Formula & System & Functional & Remark & Result \\
\hline
In-Ga-Zn oxide (amorphous, 1:3:6 metal atomic ratio) & hydroxyl's H at an O vacancy holding two H (charge +2) & r2SCAN & such values missed their lab check, which had only other elements; a learned potential made the glass; some sites aren't minima in HSE06; some sites include a lasting rearrangement of the glass & ²H nuclear quadrupole coupling constant C_Q (mean absolute value, 4 sites) 0.251 MHz; smallest ²H NMR quadrupolar coupling magnitude C_Q in a set of 4 sites 0.223 MHz; maximum magnitude of the ²H quadrupolar coupling constant C_Q over 4 sites 0.286 MHz; 1σ width of the distribution of ²H quadrupolar coupling (C_Q) magnitudes over 4 sites 0.030 MHz \\
amorphous In-Ga-Zn oxide (In:Ga:Zn = 2:1:3) & H on metal at an O vacancy holding one H (charge -1; with two electrons trapped on metals) & HSE06 on r2SCAN geometries & such values missed their lab check, which had only other elements; a learned potential made the glass; some sites may ionize in a larger cell; some sites include a lasting rearrangement of the glass; most sites are probably less stable than at charge +1 & ²H nuclear quadrupole coupling constant C_Q (mean absolute value, 6 sites) 0.066 MHz; smallest ²H NMR quadrupolar coupling magnitude C_Q in a set of 6 sites 0.054 MHz; maximum magnitude of the ²H quadrupolar coupling constant C_Q over 6 sites 0.078 MHz; 1σ width of the distribution of ²H quadrupolar coupling (C_Q) magnitudes over 6 sites 0.008 MHz \\
melt-quenched amorphous InGaZnO$_4$ (quench rate 3 K/ps) & hydroxyl's H at interstitial H (charge +1) & r2SCAN & such values missed their lab check, which had only other elements; a learned potential made the glass; some sites include a lasting rearrangement of the glass & size of the quadrupole coupling C_Q of ²H (mean over the 3 sites where its O is bonded to 1 In, 1 Ga and 1 Zn) 0.236 MHz; mean abs(C_Q) for ²H over the 3 sites whose O is coordinated to 1 In + 1 Zn 0.242 MHz; mean abs(C_Q) for ²H over the 4 sites whose O is coordinated to 1 In + 2 Zn 0.220 MHz \\
In-Ga-Zn oxide (amorphous, 10:1:1 metal atomic ratio) & H on metal at interstitial H (charge -1) & r2SCAN & such values missed their lab check, which had only other elements; a learned potential made the glass; some sites include a lasting rearrangement of the glass; most sites probably have a lower form & ²H nuclear quadrupole coupling constant C_Q (mean absolute value, 15 sites) 0.052 MHz; smallest ²H NMR quadrupolar coupling magnitude C_Q in a set of 15 sites 0.029 MHz; maximum magnitude of the ²H quadrupolar coupling constant C_Q over 15 sites 0.095 MHz; 1σ width of the distribution of ²H quadrupolar coupling (C_Q) magnitudes over 15 sites 0.019 MHz \\
amorphous Ga-Zn-O with Ga:Zn = 1:2 & hydroxyl's H at interstitial H (charge +1) & HSE06 on r2SCAN geometries & such values missed their lab check, which had only other elements; a learned potential made the glass; most sites include a lasting rearrangement of the glass & ²H nuclear quadrupole coupling constant C_Q (mean absolute value, 8 sites) 0.256 MHz; smallest ²H NMR quadrupolar coupling magnitude C_Q in a set of 8 sites 0.187 MHz; maximum magnitude of the ²H quadrupolar coupling constant C_Q over 8 sites 0.290 MHz; 1σ width of the distribution of ²H quadrupolar coupling (C_Q) magnitudes over 8 sites 0.037 MHz \\
amorphous Ga-Zn oxide (Ga:Zn = 5:1) & hydroxyl's H at interstitial H (charge +1) & LAK on r2SCAN geometries & such values missed their lab check, which had only other elements; a learned potential made the glass; some sites include a lasting rearrangement of the glass & ²H nuclear quadrupole coupling constant C_Q (mean absolute value, 8 sites) 0.235 MHz; smallest ²H NMR quadrupolar coupling magnitude C_Q in a set of 8 sites 0.105 MHz; maximum magnitude of the ²H quadrupolar coupling constant C_Q over 8 sites 0.295 MHz; 1σ width of the distribution of ²H quadrupolar coupling (C_Q) magnitudes over 8 sites 0.065 MHz \\
amorphous In-Ga-O with In:Ga = 1:1 & H on metal at an O vacancy holding two H (charge 0) & HSE06 on r2SCAN geometries & such values missed their lab check, which had only other elements; a learned potential made the glass; some sites include a lasting rearrangement of the glass & ²H nuclear quadrupole coupling constant C_Q (mean absolute value, 8 sites) 0.067 MHz; smallest ²H NMR quadrupolar coupling magnitude C_Q in a set of 8 sites 0.029 MHz; maximum magnitude of the ²H quadrupolar coupling constant C_Q over 8 sites 0.087 MHz; 1σ width of the distribution of ²H quadrupolar coupling (C_Q) magnitudes over 8 sites 0.021 MHz \\
amorphous In-Ga-Zn oxide (In:Ga:Zn = 4:1:1) & H on metal at an O vacancy holding two H (charge +2) & HSE06 on r2SCAN geometries & such values missed their lab check, which had only other elements; a learned potential made the glass; some sites include a lasting rearrangement of the glass & ²H nuclear quadrupole coupling constant C_Q (mean absolute value, 4 sites) 0.032 MHz; smallest ²H NMR quadrupolar coupling magnitude C_Q in a set of 4 sites 0.018 MHz; maximum magnitude of the ²H quadrupolar coupling constant C_Q over 4 sites 0.051 MHz; 1σ width of the distribution of ²H quadrupolar coupling (C_Q) magnitudes over 4 sites 0.015 MHz \\